Simulation summary

DD-RSH-CAM gives an iridium-for-aluminum substitution in Al<sub>4</sub>Sb<sub>3</sub>As (P-43m) (chemically ordered alloy) a distance from the Ir atom to its nearest neighbour, As (charge -2) of 2.43 Å and a displacement of the Ir atom from the lattice site (charge -2) of 0.23 Å.